Simulation summary

| crystal | space group | functional | result |
|---|---|---|---|
| K2PtBr4 | P4/mmm | r2SCAN+rVV10 | largest principal effective mass of holes 8.11 mₑ; separation ΔE between the top valence band and the next lower band at the hole band edge 0.13 eV; closest approach in energy of the next band to the lowest conduction band in the vicinity of the CBM 3.72 eV; smallest separation ΔE_min to the next band for near-edge hole states 0.00 eV; highest conduction- or valence-band effective mass m* in any direction 8.11 mₑ; max(m*_DOS,e, m*_DOS,h) 6.84 mₑ |
| Hg2SiSe4 | I-4 | r2SCAN+rVV10 | largest principal effective mass of holes 5.31 mₑ; separation ΔE between the top valence band and the next lower band at the hole band edge 0.65 eV; closest approach in energy of the next band to the lowest conduction band in the vicinity of the CBM 1.05 eV; smallest separation ΔE_min to the next band for near-edge hole states 0.00 eV; splitting between the spin-up and spin-down conduction band minima 0.00 eV; absolute VBM offset between spin channels 0.00 eV |
| Zn3WN4 | Pmn21 | r2SCAN meta-GGA | largest principal effective mass of holes 1.76 mₑ; separation ΔE between the top valence band and the next lower band at the hole band edge 0.52 eV; closest approach in energy of the next band to the lowest conduction band in the vicinity of the CBM 0.00 eV; smallest separation ΔE_min to the next band for near-edge hole states 0.42 eV |
| CoTeCl | C2/m | r2SCAN+rVV10 | largest principal effective mass of holes 7.76 mₑ; separation ΔE between the top valence band and the next lower band at the hole band edge 0.42 eV; closest approach in energy of the next band to the lowest conduction band in the vicinity of the CBM 0.23 eV; smallest separation ΔE_min to the next band for near-edge hole states 0.19 eV; conduction-band effective mass in the lightest intralayer direction 0.56 mₑ; in-plane electron mass anisotropy m*_max/m*_min 1.6 |